trigonal W2C in P-31m, #162, vacancy-mediated migration of Co, replacing tungsten, with a tungsten-site vacancy as its partner | DFT (r2SCAN) | Bader charge of Co in the lowest-energy configuration: 0.34 e | magnetic moment of Co in the lowest-energy state: 0.92 Bohr magnetons | defect relaxation volume in the ground state: -7.6 Å³ | minimum Co-C distance in the ground state: 1.95 angstrom
nitrided Ge(001)/GeO2 stack, Ge atom (bonded to 1 H at 1.51 Å and 3 O at 1.74 to 1.76 Å; 5.1 Å into the amorphous GeO2 from the interface) in a stack | r²SCAN ΔSCF on HSE06 geometries (remark: atoms' shifts narrowly missed their lab check; one small model of the interface; includes this model's interface dipole) | Ge 2p BE shift (reference: mean Ge⁰ peak position inside the Ge layer): 1.89 eV